DFT results

Formula	Space group	lab value	Theory	Result
AcCl₂F	P6₃/mmc, no. 194	-	r2SCAN meta-GGA	formation energy -3.42 eV/atom
LiOsWO₆	Cmmm, no. 65	-	r2SCAN meta-GGA	magnetic moment 0.00 μB/atom
Rb2Mn3Se4	Cm	-	r2SCAN meta-GGA	largest atomic moment 4.16 μB; magnetisation 0.00 T; lead of parallel spins over the best other order -231 meV per magnetic atom
Ta₃CoB₃	Cmcm, no. 63	-	r2SCAN meta-GGA	theoretical band gap 0.00 eV
Na₂CN₂ (disodium cyanamide)	C2/m, no. 12	-	HSE06 hybrid DFT	theoretical band gap 4.51 eV
PbThCl₈	Cm, no. 8	-	r2SCAN+rVV10	density 3.48 g/cm³; energy above competing phases 127 meV/atom; cohesive energy 3.64 eV/atom
PbSnF₆	R3̄, no. 148	-	DD-r2SCANH with spin-orbit coupling	excess of the least direct gap over the band gap by DD-r2SCANH 0.42 eV
NaLiZnS₂	P3m1, no. 156	NaLiZnS2 (P-3m1): density 2.885 g/cm³ (calculated from X-ray cell)	r2SCAN+rVV10	density 2.96 g/cm³; energy above competing phases -13 meV/atom; cohesive energy 3.37 eV/atom
Ca₂OCl₂	P3̄m1, no. 164	-	HSE06 hybrid DFT	theoretical band gap 5.70 eV
V₃CN	Fddd, no. 70	-	r2SCAN meta-GGA	volume 10.0 Å³/atom
LiBePO4	Pna21	-	G₀W₀@r2SCAN	least direct gap by G0W0 from r2SCAN 10.02 eV; excess of the least direct gap over the band gap by G0W0 from r2SCAN 0.08 eV
KPdCl₃	Cmcm, no. 63	-	r2SCAN meta-GGA	formation energy -1.28 eV/atom